DFT results

ωB97X-D3(BJ) run on the gas-phase abstraction Co(tmeda)Cl2 + O → Co(CH3N(CH2)CH2CH2N(CH3)CH3)Cl2 + OH, tmeda: tetramethylethylenediamine finished: distance between the newly bonded O and H atoms in the second product = 0.98 Å, Mayer's bond order for the new oxygen-hydrogen bond in the second-listed product = 0.99, Hirshfeld charge on O in the second product = -0.17 e